First-principles data

r2SCAN+rVV10 gives tungsten disulphide (WS2) [P63/mmc] (polytype 2H, shear plane (0001), shear direction [2-1-10], other σij = 0) a shortest W–S bond length at peak stress among bonds present in the unstrained crystal of 2.4 angstrom and a maximum W–S bond length at peak stress (bonds as defined in the unstrained crystal) of 2.41 angstrom.